Calculated properties

formula  case  functional  remark  result
a-Al2O3 with an OH site density of 7.2 sites/nm²  reaction O-H* + SiH4 → O-SiH3* + H2, 1.11 nm² supercell  rev-vdW-DF2//r2SCAN+rVV10  r2SCAN+rVV10 missed its lab check on barriers; a higher saddle may lie on the way; an unconfirmed saddle; one patch of a glass that a learned potential made; other bonds change too; the slab has a lower form  transition-state energy referenced to the reactants at infinite separation 0.40 eV
amorphous ternary oxide containing indium and gallium in a mole ratio of 1 to 5  Ga atom (bonded to 5 O; 3.20 Å from the defect) at interstitial H (charge -1; as a hydroxyl; nearest metals Ga at 2.3 Å, Ga at 2.4 Å, In at 2.6 Å, Ga at 2.8 Å and Ga at 3.0 Å)  HSE06 on r2SCAN geometries  such values missed their lab check; a learned potential made the glass; metals trap two of the electrons, and in HSE06 such forms are almost never as stable as charge +1  C_Q(⁷¹Ga) -16.7 MHz
Fe_i (intralayer) in free-standing monolayer 2H-WSe2  -  DFT-HSE06  the same atoms are lower as another defect; may be a broken-symmetry spin state; such sites, shapes and spins missed their lab check  total spin magnetization for charge state -1 1 μ_B
the gas-phase dissociation SiH2(PH3) → SiH(PH3) + H  -  ωB97M-V//ωB97X-D3(BJ)  not checked against measurements  BDE at 0 K 3.24 eV
clean (111) surface of platinum  reaction Hf(MeCp)2Me2 → Hf(MeCp)Me2* + MeCp* (Hf(MeCp)2Me2 = dimethylbis(methylcyclopentadienyl)hafnium), 1.07 nm² periodic slab, gas held at 10 Pa  transition-state theory on r2SCAN+rVV10  this method missed its lab check on sticking probabilities; a higher saddle may lie on the way; a lower, reacted state exists; crowded by its periodic images; its electronic state is in doubt; the saddle may be that of another motion  activation energy for reaction out of the adsorbed state from the Arrhenius equation at 250 °C 0.03 eV; log10 A (s⁻¹), reaction from the adsorbed state, 250 °C 12.5; log10 of the first-order rate constant for reaction of the adsorbed species, in s⁻¹, at 250 °C 12.2; lg(k_rev/s⁻¹), T = 250 °C -5.8; log10 of the reactive sticking coefficient at 250 °C 0.0
otherwise clean GaAs(111)A-2×2  reaction H* → H(g) (desorption of a radical) at a surface Ga atom, one As neighbor left uncapped, A_cell = 1.66 nm²  RPBE//r2SCAN+rVV10  not checked against measurements  desorption reaction energy 1.78 eV
tetragonal (P42/nmc) HfO2 with Er on 6.25% of the cation sites and compensating vacancies on 1.56% of the O sites  clamped to the polar phase's (111) plane at 0% biaxial strain, in its own lowest orientation, one quasi-random Hf30Er2O63 cell  DFT (LDA)  the same calculation in r2SCAN+rVV10 missed its lab check; the tetragonal cell is distorted, and is tetragonal only on average  average low-frequency dielectric constant at constant strain 30.9; clamped static out-of-plane κ for a fourfold axis about 55° to the film normal 28.9; smallest principal value of ε_r^S (static) 21.5; intermediate principal static κ at fixed strain 32.0; largest principal low-frequency dielectric constant, clamped (fixed strain) 39.2
an extra Cu atom in amorphous MgSiO3  charge +1, mean over cells' lowest sites  DFT-r2SCAN  this method missed its lab check; a learned potential made the glass  nearest-neighbor distance of Cu 1.85 Å